Simulation summary

[r2SCAN+SOC] V3Ru (Fm-3m), (110) surface, 8.4 Å film: surface energy σ = 3.0 J/m2
[PET-MAD-S 1.6 (machine-learned potential)] TaAl (P63/mmc), (11-20) surface, 8.7 Å film: surface energy σ = 2.2 J/m2